PBEsol on rescaled r2SCAN geometries predicts that a freestanding 1.79-nm-thick (100)-oriented thin film of NiSi₂ (Fm3̄m) (13 atomic layers, both faces Si-terminated, 300 K, current along [011]) (remark: not checked against measurements) has a ballistic conductance per unit width of 14.8 G₀/nm, an area-normalized ballistic conductance of 0.639 ×10¹⁵ S/m², a ballistic G/A as a fraction of the bulk value of 1.09 and a conductivity ratio σ/σ_bulk assuming equal, constant relaxation times of 1.11.

PBEsol on r2SCAN geometries gives one impact of a neutral 50 eV Ar atom on bare m-HfO₂(1̄11) surface (incident along the normal, aimed at a point 0.1 Å from the middle of the widest gap between the top atoms, on a line that passes 0.30 Å from O 2.0 Å below the top and 1.78 Å from Hf 1.5 Å below the top, slab at 0 K) (remark: not checked against measurements; one trajectory, not a mean) a lasting energy change (of the relaxed slab holding the Ar and whatever left it, at rest, over the untouched slab and the free projectile) of 7.87 eV.